Ge substituting for Nb in amorphous Ni60Nb40, unweighted average over sites by RPBE on r2SCAN geometries (remark: not checked against measurements; a learned potential made the glass; only 1 site gave a value; sites were chosen for an easy hop of the host's atom) → migration barrier into a neighboring Nb vacancy 0.25 eV